First-principles data

[DD-r²SCANH with spin-orbit coupling] CuAlSiTe4 (I-4): excess of the least direct gap over the band gap by DD-r2SCANH = 0.21 eV
[VASP (PBEsol with hybrid band edges)] Si_(1−x)Ge_x (x = 10%) doped with 10^19.15 cm⁻³ Ga and grown at 800 °C: log10 of the holes per cm³ = 19.15, log10 of the compensating charge per cm³ = 13, supersaturation = -0.105 eV
[DFT-r2SCAN] hafnium diphosphide (1 1 1) surface (Pnma, orthorhombic): work function = 4.3 eV
[DFT-r2SCAN] ZrO2: monoclinic ZrO2 with 2 Al and 1 Cl added, and 2 Zr removed, in charge state −1, structure 89063f: energy from the start = -0.44 eV
[our DFT code (PBE)] Cu3Pd/Cu(111) at 120 °C and 100 Pa: lowest exchange energy with the second layer = 0.08 eV, barrier of O + H = 0.87 eV, barrier of OH + H = 0.75 eV, log10 of the cleaning time in seconds = -0.79
[our DFT code (r²SCAN)] GaAs with Be impurities at 10^16.91 cm⁻³, grown at 650 °C under conditions corresponding to 0.1 on a scale from anion-poor (0) to anion-rich (1): log10 of the holes per cm³ = 16.91, log10 of the solubility per cm³ = 19.59, supersaturation = -0.869 eV
[DFT-HSE06] U2HgO7 (R-3m, rhombohedral): theoretical least direct gap = 3.37 eV
[DFT-r2SCAN] Ta4NbC5 (R-3m): net magnetic moment = 0.0 μB/atom
[DFT-PBEsol] gate stack of 3.25 nm HfO2 on 1.4 nm SiO2 with isolated Zr dopants in the HfO2 and an interface dipole of +0.4 V: equivalent oxide thickness = 2.13 nm
[r²SCAN+rVV10] AlAgBa2Si2 (0 0 1) surface (P-4m2, tetragonal): surface energy = 0.3 J/m2
[r²SCAN+rVV10] PdSb2F14 (0 0 1) surface (P-1, triclinic): semilocal ionisation energy = 9.69 eV, semilocal electron affinity = 9.09 eV
[learned potential, on a structure that it relaxed and DFT didn't] CuLaAs2 (1 5 1) surface (Fmm2, orthorhombic): adsorption energy of H by a learned potential, on a structure that it relaxed and DFT didn't = -0.19 eV, adsorption energy of CH3 by a learned potential, on a structure that it relaxed and DFT didn't = 0.38 eV, adsorption energy of H less that of CH3 by a learned potential, on a structure that it relaxed and DFT didn't = -0.57 eV
[DFT-PBE] BaSi2 (P6/mmm), (11-21) surface: work function = 3.2 eV
[Quantum ESPRESSO (PBE, equivalent core)] HO–Si(NH)–O–Si–NH2 surface dimer: N 1s shift = 0.14 eV, Si 2p shift of the right atom = 1.63 eV
[evGW0] 2H-AuAlO2 (P63/mmc): theoretical band gap = 2.0 eV
[DFT-r2SCAN] MgSr2Ge2 (Cmcm, orthorhombic): net magnetic moment = 0.0 μB/atom
[RPBE] Cu/Ru(0001) surface (T = 220 °C, p = 100 Pa): lowest exchange energy with the second layer = 1.46 eV, barrier of O + H = 1.18 eV
[DFT-r2SCAN] Sn2Ir2Ba (0 0 1) surface (I4/mmm, tetragonal): surface energy = 0.7 J/m2
[DFT-r2SCAN] ScBiGeTe4 (P21/m, monoclinic): net magnetic moment = 0.0 μB/atom
[PBE-D3(BJ)] ATO-type SiO2 at 298 K and 8 bar: energy above the quartz form = 8.5 kJ/mol per T
[DFT-r2SCAN] PdScY2 (Pnma, orthorhombic): density = 5.24 g/cm³, energy above competing phases = 44 meV/atom, cohesive energy = 4.54 eV/atom, states at Fermi level = 0.96 per eV per atom
[a learned potential, on slabs that it relaxed and DFT didn't] thulium borate (Cmcm, orthorhombic): mean surface energy of the equilibrium shape, from slabs that a learned potential relaxed and DFT didn't = 1.09 J/m², share of the equilibrium shape on its main form of face, from slabs that a learned potential relaxed and DFT didn't = 43 %, flatness of the equilibrium shape, from slabs that a learned potential relaxed and DFT didn't = 1.02, elongation of the equilibrium shape, from slabs that a learned potential relaxed and DFT didn't = 1.85, sphericity of the equilibrium shape, from slabs that a learned potential relaxed and DFT didn't = 0.87
[r²SCAN+rVV10] cubic potassium antimonide: density = 2.70 g/cm³, energy above competing phases = -65 meV/atom, cohesive energy = 1.94 eV/atom; vs lab value: density = 2.59 g/cm³ (cubic, BiF3 type, X-ray density)
[r²SCAN+rVV10] Hg3PCl3 (P-3m1, trigonal) (remark: without LO-TO splitting): highest zone-center phonon frequency = 397 cm-1
[RPBE] Co2MgEr2 (0 0 1) surface (Cmmm, orthorhombic) (remark: on the Er side of (001), with the saddle 0.65 eV below the gas): barrier to splitting gaseous N2 in RPBE = 0.00 eV
[HSE06+D3] TaCu3Te2Se2 (Cmm2, orthorhombic): net magnetic moment = 0.0 μB/atom
[DFT-PBE] CsCl-type GaIr (1 0 0) surface: surface energy = 1.3 J/m2
[DFT-r2SCAN] YTmBC2 (I4mm, tetragonal): formation energy = -0.6 eV/atom
[DFT-r2SCAN] Si7P6S2 (Immm): net magnetic moment = 0.0 μB/atom
[r²SCAN+rVV10] Mg2BaP2 (P-3m1, trigonal): formation energy = -1.1 eV/atom
[r²SCAN+rVV10] Na6SrSnO6 (R3): density = 3.82 g/cm³, cohesive energy = 3.85 eV/atom
[our DFT code (PBEsol)] Si: the Si(001) surface with 2 Cl and 2 H added, structure abbc45: energy from the start = -1.61 eV